Calculations on WFeB<sub>2</sub> (Pnma, #62) with AM05 yield a density of states N(E) averaged over approximately E<sub>F</sub> ± 0.4 eV of 0.477 states/eV per atom.